Simulation summary

r²SCAN+rVV10 predicts that Nb4MoS10 (R3m) has a bulk modulus B_0 of 53 GPa.
r²SCAN+U gives AgNiPdF6 (P4_2nm) a total magnetic moment per atom of 0.11 μB/atom.
r2SCAN gives ScNb2Mn3 (P4/mmm) a total magnetic moment per atom of 1.08 μB/atom.
r2SCAN predicts that BiZnIn2O6 (R3) has a bulk modulus B_0 of 154 GPa.
r²SCAN+rVV10 predicts that (H3O)UVO6 (P2_1/c) has an energy above the convex hull of 12 meV/atom, a cohesive energy E_c of 5.36 eV/atom, a density of 4.92 g cm⁻³ and a heat of formation with spin-orbit effects included of -2.216 eV/atom.
r²SCAN+rVV10 gives C6H13HgNO2Se (P2_1) a nearest-neighbour N–H distance of 1.03 angstrom, a nearest-neighbour H–C distance of 1.09 angstrom, a nearest-neighbour C–O distance of 1.26 angstrom, a nearest-neighbour C–Se distance of 1.95 angstrom and a nearest-neighbour Hg–C distance of 2.07 angstrom.
r²SCAN+rVV10 shifted to the HSE06 gap predicts that K2NiTiS4 (C2/c) has a theoretical absorption onset energy minus bandgap of 0.07 eV, a direct absorption onset at α = 10 μm⁻¹ of 2.57 eV, a direct absorption coefficient at 589 nm of 0.00 per μm and an ideal solar cell efficiency for a 0.5 μm thick absorber with direct absorption only of 12.1 %.
GW (G₀W₀@r²SCAN) gives beta-boric oxide (Cmc2_1) a theoretical bandgap energy of 12.09 eV. As measured, B2O3 (phase not stated) has a band gap of 9.0 eV.